Calculated properties

monoclinic SbAsOSe<sub>2</sub> [P2<sub>1</sub>/c] was studied in r2SCAN+D4, averaged at 300 K, where its direction-averaged hole mass equals 0.92 mₑ.
Within a calculation of effective masses (r2SCAN on HSE06's structure, without spin-orbit coupling), KLiTiO3 [Cmcm] is found to have a direction-averaged hole mass of 2.33 mₑ, an electron DOS mass of 2.95 mₑ, a lightest principal electron mass of 1.19 mₑ, a heaviest principal electron mass of 17.95 mₑ, a splitting between the lowest and next conduction bands at the conduction band minimum of 0.94 eV and a hole DOS mass of 7.83 mₑ.
hexagonal NaSrP [P-62m] was studied in a calculation of effective masses (r2SCAN on HSE06's structure, without spin-orbit coupling), where its direction-averaged hole mass equals 0.53 mₑ, its electron DOS mass equals 0.41 mₑ, its lightest principal electron mass equals 0.16 mₑ, its heaviest principal electron mass equals 0.80 mₑ, its splitting between the lowest and next conduction bands at the conduction band minimum equals 0.17 eV and its hole DOS mass equals 0.76 mₑ.
Within r2SCAN, averaged at 300 K, rhombohedral BiIrBr<sub>6</sub> [R3] is found to have a direction-averaged hole mass of 5.69 mₑ.
CaSnN2 [R-3m, rhombohedral] was studied in r2SCAN, averaged at 300 K, where its direction-averaged hole mass equals 0.779 mₑ.
tetragonal RbMnAs [P4/nmm] was studied in r2SCAN+rVV10, averaged at 300 K, where its direction-averaged hole mass equals 0.83 mₑ.
orthorhombic sodium tantalate [Imma] was studied in r2SCAN+rVV10, averaged at 300 K, where its direction-averaged hole mass equals 1.834 mₑ.
Zn2SnGeO6 [R3] was studied in r2SCAN, averaged at 300 K, where its direction-averaged hole mass equals 3.35 mₑ.
Within r2SCAN, averaged at 300 K, monoclinic ordered Ta<sub>0.5</sub>Nb<sub>0.5</sub>S<sub>4</sub> [Cc] is found to have a direction-averaged hole mass of 0.90 mₑ.
tetragonal Ag<sub>3</sub>AuI<sub>4</sub> [P-42m] was studied in r2SCAN+D4, averaged at 300 K, where its direction-averaged hole mass equals 0.74 mₑ.
Within r2SCAN+rVV10, averaged at 300 K, cubic BaPtBr<sub>6</sub> [F-43m] is found to have a direction-averaged hole mass of 1.44 mₑ.
orthorhombic ReAlSi [Imm2] was studied in r2SCAN+rVV10, averaged at 300 K, where its direction-averaged hole mass equals 0.31 mₑ.
Within r2SCAN+rVV10, averaged at 300 K, monoclinic InSCl [P2<sub>1</sub>/m] is found to have a direction-averaged hole mass of 1.51 mₑ.
Within r2SCAN+rVV10, averaged at 300 K, rhombohedral Ge<sub>2</sub>P<sub>2</sub>Se<sub>6</sub> [R-3] is found to have a direction-averaged hole mass of 0.77 mₑ.
Within r2SCAN, averaged at 300 K, triclinic RuMo<sub>2</sub>Se<sub>4</sub> [P-1] is found to have a direction-averaged hole mass of 1.01 mₑ.
Within r2SCAN+rVV10, averaged at 300 K, tetragonal BaAu<sub>2</sub>S<sub>2</sub> [I4<sub>1</sub>/amd] is found to have a direction-averaged hole mass of 0.79 mₑ.
tetragonal calcium silicon nitride [I-42d] was studied in r2SCAN, averaged at 300 K, where its direction-averaged hole mass equals 1.68 mₑ.
Within r2SCAN+rVV10, averaged at 300 K, monoclinic Tl<sub>2</sub>MgHfSe<sub>4</sub> [C2/c] is found to have a direction-averaged hole mass of 0.26 mₑ.
orthorhombic thallium oxychloride [Pmmn] was studied in r2SCAN+rVV10, averaged at 300 K, where its direction-averaged hole mass equals 2.12 mₑ.
Within r2SCAN, averaged at 300 K, orthorhombic magnesium orthoborate [Pnnm] is found to have a direction-averaged hole mass of 4.74 mₑ.
Within a calculation of effective masses (r2SCAN on HSE06+D3's structure, without spin-orbit coupling), orthorhombic NaSrSb [Pnma] is found to have a direction-averaged hole mass of 0.56 mₑ, an electron DOS mass of 0.92 mₑ, a lightest principal electron mass of 0.27 mₑ, a heaviest principal electron mass of 1.07 mₑ, a splitting between the lowest and next conduction bands at the conduction band minimum of 0.59 eV and a hole DOS mass of 0.66 mₑ.
InSeCl [R3m] was studied in r2SCAN+rVV10, averaged at 300 K, where its direction-averaged hole mass equals 1.08 mₑ.
tetragonal RbMg<sub>4</sub>Sb<sub>3</sub> [P4/mmm] was studied in r2SCAN+rVV10, averaged at 300 K, where its direction-averaged hole mass equals 0.65 mₑ.
Within a calculation of effective masses (r2SCAN on HSE06's structure, without spin-orbit coupling), 2H-copper scandium oxide [P6<sub>3</sub>/mmc] is found to have a direction-averaged hole mass of 3.29 mₑ, an electron DOS mass of 2.27 mₑ, a lightest principal electron mass of 1.06 mₑ, a heaviest principal electron mass of 1.21 mₑ, a splitting between the lowest and next conduction bands at the conduction band minimum of 0.72 eV and a hole DOS mass of 19.70 mₑ.